Computed values

Compound; Symmetry; Functional; Energy of formation [eV/atom]
Ba2IrO4; #139; r²SCAN; -2.13